Computed values

With r²SCAN+rVV10, we obtain for SiMe3(NEt2) adsorbed on amorphous SiO2 with 4.1 Si-CH3 per nm² (adsorbed without dissociation, 0.69/nm²) (remark: one small patch, and a learned potential made the glass) a net atoms-in-molecules (Bader) charge on the adsorbate of 0.02 e and a vacuum level shift upon adsorption of 0.08 eV.

With r²SCAN with HSE06 band edges, we obtain for a Ga atom occupying an Al lattice site (Ga(Al)) in Al7BN8 (Cm) (chemically ordered alloy, 4b position with a first shell of 4 N at a mean radius of 1.90 Å, each μ fixed at its elemental-phase value) (remark: not checked against measurements) a formation energy with the Fermi level at midgap of 1.92 eV and a defect charge state q (EF at midgap) of 0.00 e.

With r²SCAN+rVV10, we obtain for the etch step ClF3(g) → ClF (near the surface, with no covalent bond to it) + 2 F (together on the site's own Si), with the surface's Si-Si (the named bond) parted (the first reaction of ClF3 near the Si-Si back bond of (*Si)3SiF) on Si(111) with one F bonded to every outermost Si atom (1.15 nm² supercell) (remark: this method missed its lab check on barriers; a structure isn't fully relaxed; another bond may react more easily) an intrinsic activation energy (relative to the adsorbed reactant) of 0.22 eV, an ETS relative to the separated reactants of -0.09 eV, an energy barrier for the back reaction of 4.06 eV and a largest cumulative energy rise between any state and a later one on the reaction pathway of 0.22 eV.

With r²SCAN+rVV10, we obtain for polar orthorhombic (Pca21) HfO2 with Ti on 6.25% of the cation sites ((001) film, εxx = εyy = -3%, single SQS cell (Hf30Ti2O64)) an average dynamical charge of Ti, Born (transverse) of 5.16 e, an average dynamical charge of Hf, Born (transverse) of 5.24 e and an average dynamical charge of O, Born (transverse) of -2.62 e.

Calculations on gaseous Fe(O2CH) (name: (formato)iron) with ωB97X-D3(BJ) (remark: a ground state's spin is unsure) yield a Hirshfeld charge of the iron atom of 0.32 e, a Hirshfeld charge on the formato ligand of -0.31 e, an integrated spin density on the Fe atom (Hirshfeld partitioning) of 4.78 and a Hirshfeld spin population on the formato ligand of 0.22.

Calculations on bis(ethylbenzene)molybdenum adsorbed on a full inhibitor layer of bis(dimethylamino)dimethylsilane (bound by SiMe2(NMe2)2 + H* → SiC4H12N* + C2H7N; 1.8 per nm²) on a-Al2O3 with a surface OH coverage of 7.2 per nm² (surface cell area 1.11 nm²) with transition-state theory on rev-vdW-DF2//r²SCAN+rVV10 (remark: not checked against measurements; crowded by its periodic images; one patch of a glass that a learned potential made; the slab has a lower form; with estimated vibrations) yield an Arrhenius activation energy of molecular desorption at 250 °C of 0.62 eV, a 150 °C rate constant for desorption as the intact molecule, as log10(k/s⁻¹) of 11.0 and a 250 °C rate constant for desorption as the intact molecule, as log10(k/s⁻¹) of 12.4.

With transition-state theory on ωB97M-V//r²SCAN+rVV10, we obtain for the reaction N-H* + HfCl4 → N-HfCl3* + HCl at a full inhibitor layer of HCOOH (bound by HCOOH + NH2* → CHO2* + NH3; 4.3 per nm²) on amorphous Si3N4 with surface densities of 4.3 NH2 and 4.3 NH per nm² (A = 1.16 nm², P = 10 Pa) (remark: not checked against measurements; its edge-sharing tetrahedra may be unusually reactive; one patch of a glass that a learned potential made; the slab has a lower form; with estimated vibrations) a log₁₀ of the net reaction rate per surface site (s⁻¹) at 150 °C, side reactions ignored of -10.7, a log₁₀ of the net reaction rate per surface site (s⁻¹) at 250 °C, side reactions ignored of -6.1 and a log₁₀ of the net reaction rate per surface site (s⁻¹) at 350 °C, side reactions ignored of -3.1.

With transition-state theory on optB88-vdW//r²SCAN+rVV10, we obtain for the reaction Hf(MeCp)2Me2 → Hf(MeCp)2Me* + Me* (Hf(MeCp)2Me2 = dimethylbis(methylcyclopentadienyl)hafnium) on hydroxylated (-111) surface of monoclinic ZrO2, with 4.5 bridging OH groups per nm² (A = 1.33 nm², P = 10 Pa) (remark: r2SCAN+rVV10 missed its lab check on sticking probabilities; the product can fall back, so it assumes a further step that takes 1 s; with estimated vibrations) a log₁₀ of the net reaction rate per surface site (s⁻¹) at 150 °C, side reactions ignored of 0.9, a log₁₀ of the net reaction rate per surface site (s⁻¹) at 250 °C, side reactions ignored of -2.1, a log₁₀ of the net reaction rate per surface site (s⁻¹) at 350 °C, side reactions ignored of -4.2 and a log₁₀ of the net reaction rate per surface site (s⁻¹) at 450 °C, side reactions ignored of -5.7.